{"formula": "isolated neutral Pd–Pt atom pair", "case": "putative electronic ground state", "xc": "scalar-relativistic r2SCAN", "energy of the highest occupied orbital at an internuclear distance of 0.4 Å [eV]": -4.58, "energy of the highest occupied orbital at an internuclear distance of 0.45 Å [eV]": -4.38, "energy of the highest occupied orbital at an internuclear distance of 0.5 Å [eV]": -5.09, "energy of the highest occupied orbital at an internuclear distance of 0.6 Å [eV]": -5.90, "energy of the highest occupied orbital at an internuclear distance of 0.7 Å [eV]": -5.56, "energy of the highest occupied orbital at an internuclear distance of 0.8 Å [eV]": -5.33}
{"formula": "B- and P-doped silica glass with B:P:Si = 3:2:14 (simulated as Si₂₈B₆P₄O₇₅)", "case": "reaction P=O + H2O → P(OH)-OH of one molecule with one P=O bond, at one 1.46 Å bond picked for a low product, with the attacked P bonded to 4 O, and the double bond's O to 1 P", "xc": "r2SCAN on r2SCAN+rVV10 geometries", "remark": "barely checked against measurements; the glass is a bond-switching model; probably about 0.2 eV too low, to judge by coupled cluster on molecules", "TS energy (relative to the isolated molecule and bare glass) [eV]": 1.61}